[HSE06-D3(BJ)//r2SCAN+rVV10] YF3(010) facet, reaction Y* + 3 F* + 2 CO(g) → Y vacancy + YF3(CO)2(g) at a top Y atom (originally bonded to 8 F), 1.66 nm² cell (remark: not checked against measurements): overall reaction energy, normalised to the number of atoms removed = 5.01 eV
[HISS] wurtzite GaN (P63mc), Cd on Ga's site next to Mg on Ga's site, net spin 1 μB at charge -1 and 0 μB at charge -2 (remark: the pair isn't bound at some charges; such values missed their lab check): vertical photoluminescence energy for electron capture at charge -1 = 1.90 eV, vertical optical ionization energy, electron to the conduction band, initial charge state -2 = 3.15 eV, Eem for hole capture at q = -2 (vertical, if radiative) = 0.91 eV, vertical valence-band-to-defect transition energy, initial charge -1 = 2.15 eV
[HISS] V_N–O pair near the Si3N4/GaN heterointerface on the polar faces, 1.2 Å into the amorphous Si3N4 from interface 1, the Ga face, (0001), of GaN against Si3N4 (remark: one site in one model; shallow levels aren't counted): thermodynamically stable charge state for all Fermi levels in the GaN gap = 1 e
[HSE06 on r2SCAN geometries] gallium zinc oxide (amorphous, 1 Ga per 5 Zn), O atom (bonded to 4 Zn at 1.87 to 2.08 Å), defect-free, quenched sample 4 (remark: such values missed their lab check; a learned potential made the glass; the sign means little, as η is near 1): C_Q (e²qQ/h) of ¹⁷O = -2.36 MHz
[transition-state theory on ωB97M-V//r2SCAN+rVV10 with a CCSD(T) cluster correction] F-covered amorphous SiO2 (4.1 F atoms/nm²), etch step (*O)2SiF2 + CF3(g) → (*O)SiF2• + *OCF3 (CF3• breaking the Si-O back bond, from the O side; once the site has reacted with 1 HF), at a site where one Si atom starts bonded to F at 1.56, F at 1.57, O at 1.60, O at 1.60 Å, 1.45 nm² cell (remark: this method missed its lab check on barriers; one patch of a glass that a learned potential made; one site of one small amorphous model; semilocal DFT tends to lower or remove radicals' barriers; the surface is metastable, as it has a lower form): log10 of the unimolecular rate constant in s⁻¹ at 25 °C, adsorbed state to transition state = -54.6, log10 of the unimolecular rate constant in s⁻¹ at 250 °C, adsorbed state to transition state = -26.1, log10 of the unimolecular rate constant in s⁻¹ at 600 °C, adsorbed state to transition state = -10.9
[G0W0@r2SCAN + r2SCAN+rVV10 relaxation energies] ordered AlSb0.5As0.5 (P-4m2), W at an interstitial site (W_i), an ordered alloy (remark: a lower state may be missing; spin-orbit coupling matters here, and is left out; less sure for a partly filled d or f shell; not converged with the cell's size; not checked against measurements): (0/+1) charge transition level above the VBM = 1.03 eV
[ωB97M-V/C-PCM//B3LYP-D4] cleavage of the Si–Cl bond in the Si(SiH3)3–Cl cluster model of halogen-etched silicon by OH⁻ in aqueous solution, no further explicit waters, etchant at 1 mol/L, direct path with no adduct (remark: this method missed its lab check; rough, as its top isn't a saddle; with so few waters the barrier may be far off): overall free-energy barrier ΔG‡ (25 °C, largest climb from the reactants or any earlier minimum) = 21.5 kJ mol⁻¹, log10 of the pseudo-first-order Eyring rate constant per bond in s⁻¹ at 25 °C and 1 mol/L etchant = 9.0
[rev-vdW-DF2] dissociation of adsorbed MoBr2 into MoBr* and Br* on Si-terminated Mo5Si3(110) (remark: this method missed its lab check): energy barrier for the surface reaction from the adsorbed initial state = 1.37 eV
[r2SCAN on HSE06 geometries] ferroelectric orthorhombic hafnia, complex of a vacant O site and a Si-on-Hf substitution (VO–SiHf), charge -1, spin 1/2, on the O site with 3 Hf at a mean 2.10 Å, about C1 symmetry, nucleus: Hf with 6 O at 2.00 to 2.29 Å, 3.28 Å from the atom with the most spin (remark: the electron may be partly the host's own): Voronoi atomic spin population ρ = 0.074 electrons
[HSE06 ΔSCF on r2SCAN+rVV10 geometries] hydroxylated (001) surface of anatase TiO2 with 4.7 terminal OH groups per nm², C atom (bonded to 3 H and N; one of 2 alike) of intact adsorbed 1,3-dimethylimidazol-2-ylidene, coverage 0.78 per nm² (remark: not checked against measurements; the real surface's full reconstruction is left out; at best metastable, as a reacted form is lower): core-level C 1s binding-energy shift (relative to C bonded to 3 H and N in gaseous IMe) = -0.31 eV
[r2SCAN molecular dynamics] Si0.5Ge0.5(100)-(2×1), with one H on each dimer atom, then modified (H replaced by F: 4.9 per nm²), recoil ejection of F from the surface, kick along the outward normal to the F atom, which has 1 F-Si bond to the surface and is outermost, 1.22 nm² cell at 0 K (remark: not checked against measurements; may be off, as the trajectory didn't conserve energy well): recoil threshold Eth, F removed as F3Si = 5.10 eV
[r2SCAN] Be-doped cubic BN (F-43m) with 1.56% of the B sites substituted (1.3×10²¹ cm⁻³), periodic array of neutral dopants, at the undoped r2SCAN lattice, no spin-orbit coupling (remark: not checked against measurements): rigid-band EV − EF of the undoped host at the same hole density = 0.202 eV, density of states at the Fermi energy for a rigid-band model of the pristine host with equal hole density = 9.9e+21 per eV per cm³